Computed values

* α-cristobalite SiO₂(101) slab carrying 4.9 OCH₃ per nm² of surface, C atom (in CH3; bonded to 3 H, and to C of the surface) of reacted GaMe3 (split into C2H6Ga (on O) and C2H6 (with CH3 from the slab, with no bond to the surface)), adsorbed at an areal density of 0.61/nm²: r2SCAN ΔSCF on r2SCAN+rVV10 geometries (remark: its lab check passed, but had no case like this; other products may be lower) C 1s binding energy (referenced to the vacuum level of the adsorbate-free surface, calibrated to one measured line) 289.37 eV
* monoclinic HfO₂(1̄11) fluorinated to 18.3 F atoms/nm², C atom (bonded to H, 2 C and Mg; C-C 1.42 Å, C-Mg 2.31 Å; one of 5 alike) of intact adsorbed MgCp2, adsorbed at an areal density of 0.76/nm²: PBEsol ΔSCF on r2SCAN+rVV10 geometries (remark: its lab check passed, but had no case like this; the surface is metastable, as it has a lower form; partly dissociated, with a bond stretched by over 18%; a bond of the surface opens) C 1s binding energy (referenced to the vacuum level of the adsorbate-free surface, calibrated to one measured line) 290.65 eV
* hydroxylated α-Al2O3(0001), with 15.3 bridging OH per nm², C atom (bonded to 2 H, N and C) of intact adsorbed AlH3(NEtMe2), coverage 0.73 per nm²: PBEsol ΔSCF on r2SCAN+rVV10 geometries (remark: its lab check passed, but had no case like this) C 1s binding energy (referenced to the vacuum level of the adsorbate-free surface, calibrated to one measured line) 290.90 eV